{"formula": "trigonal Pu₂NaRb₃O₉", "sg": "No. 164", "xc": "r2SCAN shifted to the HSE06 gap", "refractive index in the long-wavelength limit": 2.18, "electronic dielectric constant": 4.74, "RI at 589 nm": 2.35, "birefringence Δn at long wavelengths": 0.007, "Δn(589 nm)": 0.014, "V-number": 7.3}
{"formula": "orthorhombic NiSrGe", "sg": "No. 62", "xc": "DFT (r2SCAN)", "elastic tensor component C11 [GPa]": 73.9, "elastic tensor component C12 [GPa]": 15.6, "elastic tensor component C13 [GPa]": 35.0, "elastic tensor component C22 [GPa]": 173, "elastic tensor component C23 [GPa]": 25.8, "elastic tensor component C33 [GPa]": 85.5}